Computed values

SiO$_2$/4H-SiC(1$\bar{1}$00), C atom (bonded to 3 Si at 1.84 to 1.85 Å; 0.0 Å from the defect's centre; 0.4 Å into the 4H-SiC from the interface) at a C dangling bond (backed by three Si) (charge 0; spin moment 1 μB; 0.4 Å into the 4H-SiC from the interface) in a stack / hybrid DFT (HSE06) (remark: one small model of the interface) / ground-state IAO charge of C: -0.83 e